Task: estimate the PBE+U result for MnFeAlO4 (space group Pnma).
Answer: magnetic moment per atom 0.0 μ_B/atom

Measurements on Ni (Fm-3m) find a saturation moment per atom of 0.606 μB (at absolute zero).
Q: What does PBE give for fcc Ni?
A: The magnetic moment per atom is 0.6 μ_B/atom.

Task: estimate the LAK result for InAuSr<sub>4</sub>N<sub>2</sub> (space group #38) (uniaxial [100] strain of +3.6%).
Answer: calculated E<sub>gap</sub> 0.0 eV

Task: estimate the r2SCAN+rVV10 result for monoclinic HfO<sub>2</sub> (remark: doubtful: it includes the strain energy of another functional's geometry).
Answer: energy relative to the fluorite phase -73.70 meV per atom